[r²SCAN-L] Zr3S4Te2 (space group P-3m1), ε_biax = +1% in the (0001) plane, all other strains zero: density of electronic states g(E) within roughly 0.2 eV on either side of the Fermi level = 0.189 states/eV per atom
[HLE16] barium hafnium fluoride BaHfF6 (space group R-3m): calculated minimum vertical band gap = 7.346 eV
[PBEsol+DMFT] titanium cobalt germanide TiCoGe (space group P-62m), uniaxial strain ∥ [11-20]: -3.6%: largest long-lived d-shell local moment in the paramagnetic state = 0.243 μ_B, maximum instantaneous local moment of a d shell = 1.615 μ_B, ratio of the quasiparticle effective mass to the band mass = 1.371
[PET-OMat-S (machine-learned potential)] zinc gallium tin nitride ZnGa6SnN8 (space group P-42m): min. optical phonon freq. at Γ (imag. as negative) = 123.6 1/cm, Tr(κ_L)/3 at 300 K = 56.27 W/m-K, lattice contribution to the thermal conductivity normal to the c axis at 300 K = 58.11 W/m-K, lattice thermal conductivity κ_L along c at 300 K = 52.59 W/m-K, isotopically pure lattice thermal conductivity κ_pure at 300 K, averaged over x, y and z = 60.74 W/m-K
[OFR2] intermetallic MnRu3Ga2 (space group P-3m1), keeping the MnNi3Ga2 lattice: calculated energy band gap = 0.00 eV
[PBEsol] barium strontium silver sulfide Ba3SrAg4S6 (space group Cm): bulk modulus B_0 = 55 GPa
[r2SCAN] PdTeO4 (space group C2/c): heat of formation = -0.65 eV/atom
[PBE0] sodium gold oxide NaAuO2 (space group Cmcm): calculated minimum vertical band gap = 4.303 eV